DFT results

Ce4Cs2Cu4S9 (space group C2/m, no. 12) by r²SCAN => cesium electric field gradient (V_zz) 6.63 ×10²¹ V/m², quadrupole asymmetry parameter for cesium 0.87, magnitude of e²qQ/h at the Cs site 0.549 MHz, highest nuclear quadrupole resonance frequency of cesium 0.108 MHz
FeMnPt2 (space group P4/mmm, no. 123) by r²SCAN => manganese electric field gradient (V_zz) -1.90 ×10²¹ V/m², quadrupole asymmetry parameter for manganese 0.00, magnitude of e²qQ/h at the Mn site 15.2 MHz, highest nuclear quadrupole resonance frequency of manganese 4.55 MHz, iron electric field gradient (V_zz) 6.63 ×10²¹ V/m², quadrupole asymmetry parameter for iron 0.00
IrLa4S2Te (space group P2/m, no. 10) by r2SCAN+rVV10 => tellurium electric field gradient (V_zz) 2.51 ×10²¹ V/m², quadrupole asymmetry parameter for tellurium 0.55
La2O6S (space group C2/c, no. 15) by r²SCAN => lanthanum electric field gradient (V_zz) 4.15 ×10²¹ V/m², quadrupole asymmetry parameter for lanthanum 0.75, magnitude of e²qQ/h at the La site 20.7 MHz, highest nuclear quadrupole resonance frequency of lanthanum 4.16 MHz, sulfur electric field gradient (V_zz) 0.79 ×10²¹ V/m², quadrupole asymmetry parameter for sulfur 0.30
InO6Y3 (space group Cmc2_1, no. 36) by r²SCAN => indium electric field gradient (V_zz) -13.8 ×10²¹ V/m², quadrupole asymmetry parameter for indium 0.12, magnitude of e²qQ/h at the In site 257 MHz, highest nuclear quadrupole resonance frequency of indium 42.7 MHz
AlCoFeGa (space group Pmmm, no. 47) by r²SCAN => gallium electric field gradient (V_zz) -2.11 ×10²¹ V/m², quadrupole asymmetry parameter for gallium 0.80, magnitude of e²qQ/h at the Ga site 8.73 MHz, highest nuclear quadrupole resonance frequency of gallium 4.81 MHz, aluminum electric field gradient (V_zz) 0.88 ×10²¹ V/m², quadrupole asymmetry parameter for aluminum 0.96
Cs2Te3Ti (space group Cmcm, no. 63) by r2SCAN+rVV10 => cesium electric field gradient (V_zz) 6.08 ×10²¹ V/m², quadrupole asymmetry parameter for cesium 0.59, magnitude of e²qQ/h at the Cs site 0.505 MHz, highest nuclear quadrupole resonance frequency of cesium 0.104 MHz, titanium electric field gradient (V_zz) -1.34 ×10²¹ V/m², quadrupole asymmetry parameter for titanium 0.61
Pd3Cu2Ag (space group P4/mmm) by r²SCAN => copper electric field gradient (V_zz) -0.89 ×10²¹ V/m², quadrupole asymmetry parameter for copper 0.00, magnitude of e²qQ/h at the Cu site 4.73 MHz, highest nuclear quadrupole resonance frequency of copper 2.37 MHz, silver electric field gradient (V_zz) -1.50 ×10²¹ V/m², quadrupole asymmetry parameter for silver 0.00
Ag2Pt2Sr5 (space group Cmce, no. 64) by r²SCAN => silver electric field gradient (V_zz) 1.45 ×10²¹ V/m², quadrupole asymmetry parameter for silver 0.81
CrS3Y (space group Pnma, no. 62) by r²SCAN => yttrium electric field gradient (V_zz) -5.89 ×10²¹ V/m², quadrupole asymmetry parameter for yttrium 0.34, chromium electric field gradient (V_zz) 2.18 ×10²¹ V/m², quadrupole asymmetry parameter for chromium 0.42, magnitude of e²qQ/h at the Cr site 7.92 MHz, highest nuclear quadrupole resonance frequency of chromium 4.07 MHz
AgGdRaSe3 (space group Cmcm, no. 63) by r2SCAN+rVV10 => silver electric field gradient (V_zz) -2.26 ×10²¹ V/m², quadrupole asymmetry parameter for silver 0.59, radium electric field gradient (V_zz) 3.09 ×10²¹ V/m², quadrupole asymmetry parameter for radium 0.07, gadolinium electric field gradient (V_zz) 5.01 ×10²¹ V/m², quadrupole asymmetry parameter for gadolinium 0.17
Ba2Sr(BO3)2 (space group R-3m) by r²SCAN => oxygen electric field gradient (V_zz) -4.98 ×10²¹ V/m², quadrupole asymmetry parameter for oxygen 0.77, magnitude of e²qQ/h at the O site 3.09 MHz, highest nuclear quadrupole resonance frequency of oxygen 0.847 MHz